{"formula": "Ca2MgNi2", "sg": "#15", "xc": "r²SCAN", "mean Bader charge (Ca) [e]": 1.26, "mean Bader charge (Mg) [e]": 1.08, "mean Bader charge (Ni) [e]": -1.80}
{"formula": "SnN2F4", "sg": "#2", "xc": "r²SCAN+rVV10 shifted to the HSE06 gap", "refractive index at 589 nm (at 16° from c)": 1.40, "refractive index at 589 nm (at 20° from a)": 1.43, "refractive index at 589 nm (at 23° from b)": 1.53}
{"formula": "Ba4Ru3NbO12", "sg": "R-3m", "xc": "r²SCAN", "log moment slope with log volume": 1.12, "hydrostatic bulk modulus [GPa]": 137}
{"formula": "ZrMn4Ge6", "sg": "Fmm2", "xc": "r²SCAN", "elastic constant (C11) [GPa]": 170, "elastic constant (C12) [GPa]": 76.2, "elastic constant (C13) [GPa]": 46.1, "elastic constant (C22) [GPa]": 138, "elastic constant (C23) [GPa]": 65.7, "elastic constant (C33) [GPa]": 190}
{"formula": "Sr2CdTeO6", "sg": "P21/c", "xc": "r²SCAN", "electron mass (along b) [m_e]": 0.38, "electron mass (at 7° from the normal to the ab plane) [m_e]": 0.43, "electron mass (at 7° from a) [m_e]": 0.46}
{"formula": "Ba2TeSe4", "sg": "#11", "xc": "r²SCAN+rVV10", "electrons per atom (filled shells, Ba 5p)": 6.0, "band centre from the valence band top (filled shells, Ba 5p) [eV]": -12.57, "electrons per atom (filled shells, Te 5s)": 1.8, "band centre from the valence band top (filled shells, Te 5s) [eV]": -12.07, "electrons per atom (filled shells, Te 5p)": 3.5, "electrons per atom (filled shells, Se 4p)": 4.9}
{"formula": "Co3W(PO4)6", "sg": "#1", "xc": "r²SCAN+U", "net spin moment (with spin-orbit coupling) [μB per formula unit]": 6.99}
{"formula": "Rb2NaPBr6", "sg": "Fm-3m", "xc": "r²SCAN+rVV10", "electron effective mass [electron masses]": 0.42}
{"formula": "(H3O)HSO4", "sg": "#19", "xc": "r²SCAN+rVV10", "electrons per atom (filled shells, H 1s)": 0.4, "band centre from the valence band top (filled shells, H 1s) [eV]": -8.07, "electrons per atom (filled shells, S 3p)": 1.3, "band centre from the valence band top (filled shells, S 3p) [eV]": -5.99, "electrons per atom (filled shells, O 2p)": 4.9, "band centre from the valence band top (filled shells, O 2p) [eV]": -3.27}
{"formula": "Ti5Fe6Al", "sg": "Immm", "xc": "r²SCAN", "resistivity times mean free path along worst axis [×10⁻¹⁶ Ω m²]": 27.7}
{"formula": "W2MnRh9", "sg": "#123", "xc": "r²SCAN", "states at Fermi level with spin-orbit coupling [per eV per atom]": 0.56, "cohesive energy with spin-orbit coupling [eV/atom]": 5.75}
{"formula": "Li3Pm3ZrSe8", "sg": "#166", "xc": "r²SCAN+rVV10", "hole mass (in the ab plane) [m_e]": 2.1, "hole mass (along c) [m_e]": 0.35}
{"formula": "Ni(VO)2(PO4)2", "sg": "#14", "xc": "r²SCAN+U", "elastic constant (C44) [GPa]": 74.2, "elastic constant (C55) [GPa]": 51.6, "elastic constant (C66) [GPa]": 65.6, "elastic constant (C15) [GPa]": 16.9, "elastic constant (C25) [GPa]": 1.0, "elastic constant (C35) [GPa]": 1.4}
{"formula": "MgSi(BO3)2", "sg": "#148", "xc": "HSE06", "calculated band gap [eV]": 7.80}
{"formula": "Sr3Au4Zn2Al2", "sg": "P-3m1", "xc": "r²SCAN", "plasma frequency [eV]": 4.81, "rms Fermi velocity [×10⁵ m/s]": 6.36, "resistivity times mean free path [×10⁻¹⁶ Ω m²]": 15.4, "lowest plasma frequency [eV]": 3.40, "highest plasma frequency [eV]": 5.38, "resistivity times mean free path along best axis [×10⁻¹⁶ Ω m²]": 12.7}
{"formula": "HfCu2Au2", "sg": "#166", "xc": "r²SCAN", "mean Bader basin volume (Hf) [Å³]": 13.1, "mean Bader basin volume (Cu) [Å³]": 12.4, "mean Bader basin volume (Au) [Å³]": 19.8}
{"formula": "BiScIrO6", "sg": "#163", "xc": "r²SCAN", "largest spin moment within a sphere [μB]": 1.03}
{"formula": "ZrFe3", "sg": "#166", "xc": "r²SCAN", "mean Bader charge (Zr) [e]": 1.44, "mean Bader charge (Fe) [e]": -0.48}
{"formula": "Ba6SrIr", "sg": "C2/c", "xc": "r²SCAN", "bulk modulus [GPa]": 9}
{"formula": "C12H12O4", "sg": "#4", "xc": "r²SCAN+rVV10", "mean Bader charge (C) [e]": 0.20, "mean Bader charge (H) [e]": 0.21, "mean Bader charge (O) [e]": -1.20}
{"formula": "Mg4IrPd3", "sg": "P4/mmm", "xc": "r²SCAN", "unscreened plasma energy of free electrons [eV]": 5.65, "least unscreened plasma energy over polarisations [eV]": 5.27, "lowest plasmon [eV]": 15.15, "plasmonic quality −ε1/ε2 at 633 nm": 0.65, "sunlight absorbed by an opaque piece [%]": 32, "daylight through a 10 nm film [%]": 29}
{"formula": "OsTe2", "sg": "#205", "xc": "r²SCAN", "elastic constant (C11) [GPa]": 303, "elastic constant (C12) [GPa]": 57.9, "elastic constant (C44) [GPa]": 84.7}
{"formula": "Y8Bi3AsTe4", "sg": "#166", "xc": "r²SCAN+rVV10", "colour CIELAB (L*)": 62, "colour CIELAB (a*)": -3, "colour CIELAB (b*)": -3, "colour CIELAB (C*)": 4}
{"formula": "Pd3BiSb2", "sg": "Cmcm", "xc": "r²SCAN", "field gradient Vzz (Bi) [×10²¹ V/m²]": 13.1, "field gradient's asymmetry (Bi)": 0.64, "quadrupole coupling size (Bi) [MHz]": 133, "highest NQR line (Bi) [MHz]": 21.5, "field gradient Vzz (Sb) [×10²¹ V/m²]": 3.46, "field gradient's asymmetry (Sb)": 0.36}
{"formula": "Y3ZnN", "sg": "#62", "xc": "r²SCAN", "quadrupole coupling size (N) [MHz]": 0.249, "highest NQR line (N) [MHz]": 0.221}
{"formula": "Ba2PdPt4Sn3", "sg": "#115", "xc": "r²SCAN", "mean Bader charge (Ba) [e]": 1.32, "mean Bader charge (Pd) [e]": -0.25, "mean Bader charge (Pt) [e]": -1.03, "mean Bader charge (Sn) [e]": 0.58}
{"formula": "Au8In2Ge", "sg": "#71", "xc": "HSE06", "calculated band gap [eV]": 0.00}
{"formula": "Co3Si", "sg": "#59", "xc": "r²SCAN", "magnetisation [T]": 1.11, "spin polarisation at Fermi level [%]": -67}
{"formula": "Y2TiPt4Ge3", "sg": "P-4m2", "xc": "r²SCAN", "states at the Fermi level per eV per atom of its element (Y 4d)": 0.90, "states at the Fermi level per eV per atom of its element (Ti 3d)": 1.38, "states at the Fermi level per eV per atom of its element (Pt 5d)": 0.49, "states at the Fermi level per eV per atom of its element (Ge 4s)": 0.025, "states at the Fermi level per eV per atom of its element (Ge 4p)": 0.46}
{"formula": "Mg3IrIn", "sg": "P21/m", "xc": "r²SCAN", "plasma frequency [eV]": 4.79, "rms Fermi velocity [×10⁵ m/s]": 6.58, "resistivity times mean free path [×10⁻¹⁶ Ω m²]": 14.9, "lowest plasma frequency [eV]": 3.82, "highest plasma frequency [eV]": 5.75, "resistivity times mean free path along best axis [×10⁻¹⁶ Ω m²]": 10.7}
{"formula": "MgZrAu2", "sg": "#225", "xc": "r²SCAN", "states at Fermi level with spin-orbit coupling [per eV per atom]": 0.49}
{"formula": "La3SbO7", "sg": "#2", "xc": "r²SCAN", "mean Bader basin volume (La) [Å³]": 18.7, "mean Bader basin volume (Sb) [Å³]": 9.4, "mean Bader basin volume (O) [Å³]": 14.7}